DFT results

According to r2SCAN, monoclinic Ag3NbO4 (No. 15) has an electron mass (at 3° from [101]) of 1.1 m_e, an electron mass (along [10−1]) of 2.4 m_e and an electron mass (along b) of 3.0 m_e.